Calculated properties

Within r2SCAN meta-GGA, MoFeGe in F-43m is found to have an rms vibrational amplitude of molybdenum along a single axis at T = 0 K of 0.031 angstrom, an rms vibrational amplitude of iron along a single axis at T = 0 K of 0.035 angstrom and an rms vibrational amplitude of germanium along a single axis at T = 0 K of 0.035 angstrom.
Within r2SCAN meta-GGA, Ge(TeO3)2 in P2_1/c is found to have an rms vibrational amplitude of germanium along a single axis at T = 0 K of 0.036 angstrom, an rms vibrational amplitude of tellurium along a single axis at T = 0 K of 0.035 angstrom and an rms vibrational amplitude of oxygen along a single axis at T = 0 K of 0.058 angstrom.
Within r2SCAN+rVV10, SrAu2S2 in I4_1/amd is found to have an rms vibrational amplitude of strontium along a single axis at T = 0 K of 0.048 angstrom, an rms vibrational amplitude of gold along a single axis at T = 0 K of 0.042 angstrom and an rms vibrational amplitude of sulfur along a single axis at T = 0 K of 0.054 angstrom.
YAu in Cmcm was studied in r2SCAN meta-GGA, where its rms vibrational amplitude of yttrium along a single axis at T = 0 K equals 0.041 angstrom and its rms vibrational amplitude of gold along a single axis at T = 0 K equals 0.035 angstrom.
Within r2SCAN meta-GGA, SrGe2B2O8 in Pnma is found to have an rms vibrational amplitude of strontium along a single axis at T = 0 K of 0.041 angstrom, an rms vibrational amplitude of germanium along a single axis at T = 0 K of 0.034 angstrom, an rms vibrational amplitude of boron along a single axis at T = 0 K of 0.051 angstrom and an rms vibrational amplitude of oxygen along a single axis at T = 0 K of 0.057 angstrom.
Within r2SCAN meta-GGA, rhombohedral LaOF is found to have an rms vibrational amplitude of lanthanum along a single axis at T = 0 K of 0.032 angstrom, an rms vibrational amplitude of oxygen along a single axis at T = 0 K of 0.057 angstrom and an rms vibrational amplitude of fluorine along a single axis at T = 0 K of 0.062 angstrom.
Within r2SCAN+rVV10, Ca3SnTe4 in P4/mmm is found to have an rms vibrational amplitude of calcium along a single axis at T = 0 K of 0.055 angstrom, an rms vibrational amplitude of tin along a single axis at T = 0 K of 0.048 angstrom and an rms vibrational amplitude of tellurium along a single axis at T = 0 K of 0.041 angstrom.
CaLu2O4 in Cmcm was studied in r2SCAN meta-GGA, where its rms vibrational amplitude of calcium along a single axis at T = 0 K equals 0.049 angstrom, its rms vibrational amplitude of lutetium along a single axis at T = 0 K equals 0.029 angstrom and its rms vibrational amplitude of oxygen along a single axis at T = 0 K equals 0.055 angstrom.
Rb2V3O8 in P4bm was studied in r2SCAN+U, where its rms vibrational amplitude of rubidium along a single axis at T = 0 K equals 0.058 angstrom, its rms vibrational amplitude of vanadium along a single axis at T = 0 K equals 0.043 angstrom and its rms vibrational amplitude of oxygen along a single axis at T = 0 K equals 0.069 angstrom.
ZnGaON in Pmc2_1 was studied in r2SCAN meta-GGA, where its rms vibrational amplitude of zinc along a single axis at T = 0 K equals 0.041 angstrom, its rms vibrational amplitude of gallium along a single axis at T = 0 K equals 0.036 angstrom, its rms vibrational amplitude of oxygen along a single axis at T = 0 K equals 0.052 angstrom and its rms vibrational amplitude of nitrogen along a single axis at T = 0 K equals 0.050 angstrom.
ZnMnGeO4 in Pnma was studied in r2SCAN+U, where its rms vibrational amplitude of zinc along a single axis at T = 0 K equals 0.044 angstrom, its rms vibrational amplitude of manganese along a single axis at T = 0 K equals 0.044 angstrom, its rms vibrational amplitude of germanium along a single axis at T = 0 K equals 0.036 angstrom and its rms vibrational amplitude of oxygen along a single axis at T = 0 K equals 0.057 angstrom.
Within r2SCAN meta-GGA, Ba2Ta6O15(SeO3)2 in C2/m is found to have an rms vibrational amplitude of barium along a single axis at T = 0 K of 0.039 angstrom, an rms vibrational amplitude of tantalum along a single axis at T = 0 K of 0.027 angstrom, an rms vibrational amplitude of selenium along a single axis at T = 0 K of 0.037 angstrom and an rms vibrational amplitude of oxygen along a single axis at T = 0 K of 0.061 angstrom.